Calculated properties

Calculations on LaMnSiF (R-3m) with r²SCAN yield a minimal coincident interface area (MCIA) with Fe(001) at 2% tolerance of 222 Å² and a misfit strain for the best simple lattice match to Fe(001) of 25.0 %.

Calculations on CrO (chromium monoxide) (P4/mmm, no. 123) with r²SCAN yield a minimal coincident interface area (MCIA) with Fe(001) at 2% tolerance of 115 Å² and a misfit strain for the best simple lattice match to Fe(001) of 3.1 %.